Computed values

| crystal | space group | method | result |
|---|---|---|---|
| Cd2SnS3 | No. 71 | DFT (r2SCAN) | volume 22 Å^3/atom |
| Co3Mn2Pd2Ni | P-4m2 | v2-sregTM | electronic DOS in a window of about ±0.2 eV centered on the Fermi energy 0.819 states/eV per atom; spin polarization ratio near the Fermi energy -55.98 %; largest atomic spin magnetic moment 3.642 μB |
| FeSnAl | No. 107 | PBEsol+DMFT | maximum long-time d-shell magnetic moment in the paramagnetic phase 0.869 μB; max. d-shell μ_inst 1.827 μB; mass enhancement m*/m 2.836 |
| ordered In0.875Al0.125P | No. 25 | DFT (PBEsol) | ρ 5.455 g/cm³; mean NN distance 2.510 Å; a 5.093 Å; b-axis length 5.185 Å; c 12.43 Å; P-site bond length averaged over the 8 nearest neighbours 2.938 Å |